HSE06@PBE gives a neutral Te-on-Mg antisite defect in rhombohedral MgCdTe₂ [No. 160] (28-atom supercell) a theoretical largest spacing between adjacent energy levels near the Fermi level of 1.595 eV and a theoretical highest occupied to lowest unoccupied eigenvalue gap of 1.595 eV. GGA-PBE predicts that a neutral As-on-Cd antisite in CdAs2 [I4122] (24-atom cell, Cd-rich) (remark: doubtful: it includes the strain energy of another functional's geometry) has a formation energy E_f of 1.8 eV. GGA-PBEsol predicts that a neutral O vacancy (site 3 of 5) in K2TaNbO6 [Amm2] (30-atom cell) (remark: doubtful) has a cell spin magnetic moment of 0.112 μ_B and a maximum local spin moment of 0.013 μ_B. LDA gives GaAlNP [P3m1] an atomic volume of 15 Å³ per atom. PET-OMat-S (machine-learned potential) gives monoclinic Ge₂SeS₃ [No. 5] a ΔEf of -0.3 eV atom⁻¹. LDA gives an ultrathin sheet of triclinic As₂S₃ [No. 2] (thickness of 2 layers) an ionization energy of 5.4 eV. GGA-PBEsol gives Au an electronic DOS in a window of about ±0.4 eV centered on the Fermi energy of 0.304 states/eV per atom, an orientationally averaged unscreened plasma frequency of 8.939 eV and a mean ρ0 × λ over crystal directions of 8.348 10⁻¹⁶ Ω m². In the lab, it shows a plasma energy of 9 eV (Drude, interband term separate). PET-OMAD-S+D3(BJ) (machine-learned potential) gives a sheet of Sb2Se2Te [R3m] (3 layers) a cleavage energy of 0.7 J/m^2. LDA gives monoclinic Al₂B₃P₅(010) [No. 8] (film 3.4 angstroms in thickness) an EA of 4.4 eV. GFN1-xTB (tight binding) predicts that W2MoNbS8 [P-6m2] has an electronic DOS in a window of about ±0.4 eV centered on the Fermi energy of 0.241 states/eV per atom. r²SCAN predicts that a sheet of SnSb2Te4 [R-3m] (2 layers) has an EA of 4.3 eV. PET-OMat-S (machine-learned potential) gives tetragonal CsLiBrCl [No. 129] a bulk modulus B of 15 GPa. PBEsol+D3 gives triclinic In₄AlAsP₃Sb [No. 1] a ΔEf of -0.2 eV atom⁻¹. GGA-PBE gives trigonal MgGeN₂(112̄0) [No. 156] (film 11.2 angstroms in thickness) an ionization energy of 4.8 eV. rVV10 predicts that rhombohedral MnFeP₂Te₆ [No. 146] (remark: doubtful) has a DOS at EF of 0.852 states/eV per atom, a DOS spin polarization near EF of -24.68 % and a maximum local spin moment of 2.752 μ_B. SevenNet-l3i5 (machine-learned potential) gives a neutral Al-site vacancy (10-fold site) in monoclinic La₃Al₁₁ [No. 12] (28-site supercell, μ_La at the La-rich limit) a formation energy E_f of 0.3 eV. r²SCAN gives the (11-20) surface of Al3NPAs [P3m1] (7.3 Å film) an E_surf of 0.4 J/m^2. GGA-PBE gives the (100) surface of RhTe2 [Pnnm] (13.5 Å film) a workfunction of 4.7 eV. LDA predicts that substitutional Al on the Pb site in trigonal PbSi₅ [No. 156] (1 in every 4 substituted) (remark: doubtful: it includes the strain energy of another functional's geometry) has an energy of substitution of -1.0 eV. r²SCAN+SOC predicts that monoclinic SnGe₂N₄ [No. 6] has an atomic volume of 14 Å³ per atom. GGA-PBE gives TaNbP2 [Imm2] a polycrystalline shear modulus in the Voigt-Reuss-Hill approximation of 112.8 GPa, an E_Hill of 284.3 GPa, a Poisson's ratio (Hill) of 0.260, a speed of sound (longitudinal, polycrystalline) of 6.310 km s⁻¹, a transverse acoustic velocity vT in polycrystalline form of 3.592 km s⁻¹ and a Debye temperature from elastic wave velocities of 472.3 K. GGA-PBE predicts that rhombohedral Al₂AsSb(112̄0) [No. 160] (film 6.3 angstroms in thickness) has an ionization energy of 5.1 eV. LDA gives substitutional Ag on the Pd site in rhombohedral FePdSi₄ [No. 166] (1 in every 4 substituted) (remark: doubtful: it includes the strain energy of another functional's geometry) an energy of substitution of 1.9 eV. GGA-PBEsol gives the (110) surface of HfVB2 [Pmn21] (8.2 Å film) an electronic DOS in a window of about ±0.2 eV centered on the Fermi energy of 0.542 states/eV per atom.